La4Zn4SiGe3 (space group Imm2) | DFT (PBEsol) | average DOS within approximately ±0.4 eV of the Fermi level 0.610 states/eV per atom | Hill-averaged shear modulus GH 58.68 GPa | Hill-averaged Young's modulus 141.8 GPa | frequency of the highest optical mode at Γ in the computed cell 328.1 cm⁻¹ | energy of mixing ΔE_mix (reference states: LaZnSi and LaZnGe, both in space group P63/mmc) -0.115 meV/atom | ν_VRH 0.208